Crystal; Symmetry; Case; Method; Atomic volume [Å3/atom]
Ni2SnBi; P-6m2; at 16 GPa; SevenNet-l3i5 (machine-learned potential); 16.6
hexagonal TaScSbP; P-6m2, #187; +1.2% uniaxial strain along [1-100]; PET-OMat-S (machine-learned potential); 20.0